Task: estimate the binary-encounter-Bethe (BEB) theory on G0W0 levels//ωB97X-D3(BJ) result for gaseous PCl2(hmds) (name: (bis(trimethylsilyl)amino)dichlorophosphine) (remark: not checked against measurements).
Answer: total electron impact ionisation cross-section at 70 eV 38.4 Å², total electron impact ionisation cross-section at 100 eV 36.7 Å², total electron impact ionisation cross-section at 200 eV 28.2 Å², total electron impact ionisation cross-section at 500 eV 16.1 Å² and total electron impact ionisation cross-section at 1000 eV 9.68 Å²

Task: estimate the binary-encounter-Bethe (BEB) theory on G0W0 levels//ωB97X-D3(BJ) result for gaseous S(NHMe)(NEtMe) (name: (ethylmethylamido)(methylamido)sulfur) (remark: not checked against measurements).
Answer: total electron impact ionisation cross-section at 70 eV 21.0 Å², total electron impact ionisation cross-section at 100 eV 20.3 Å², total electron impact ionisation cross-section at 200 eV 15.9 Å², total electron impact ionisation cross-section at 500 eV 9.27 Å² and total electron impact ionisation cross-section at 1000 eV 5.59 Å²

Task: estimate the binary-encounter-Bethe (BEB) theory on G0W0 levels//ωB97X-D3(BJ) result for gaseous MoMe6 (name: hexamethylmolybdenum) (remark: not checked against measurements).
Answer: total electron impact ionisation cross-section at 70 eV 27.4 Å², total electron impact ionisation cross-section at 100 eV 26.3 Å², total electron impact ionisation cross-section at 200 eV 20.4 Å², total electron impact ionisation cross-section at 500 eV 11.7 Å² and total electron impact ionisation cross-section at 1000 eV 7.06 Å²

Task: estimate the binary-encounter-Bethe (BEB) theory on G0W0 levels//ωB97X-D3(BJ) result for gaseous PtCpMe3 (name: (cyclopentadienyl)trimethylplatinum) (remark: not checked against measurements).
Answer: total electron impact ionisation cross-section at 70 eV 30.1 Å², total electron impact ionisation cross-section at 100 eV 29.0 Å², total electron impact ionisation cross-section at 200 eV 22.8 Å², total electron impact ionisation cross-section at 500 eV 13.3 Å² and total electron impact ionisation cross-section at 1000 eV 8.05 Å²